Computed values

hexagonal MoP (P-6m2), Cl at an interstitial site (Clᵢ), lowest-energy site, Cl coordinated by 3 Mo and 6 P; r2SCAN meta-GGA; shortest Cl-Mo distance 2.20 Å; shortest Cl-P distance 2.60 Å; distance of Cl from the nearest ideal Mo site 1.87 Å
cubic Mo (Im-3m), Ru-Cl complex formed by replacing two Mo atoms with one Ru and one Cl, 108-site supercell, 3.06 Å apart on lattice sites 2.73 Å apart, no shared host neighbours; r2SCAN meta-GGA; shortest Cl-Mo distance 2.49 Å; displacement of Cl off the lattice site 0.38 Å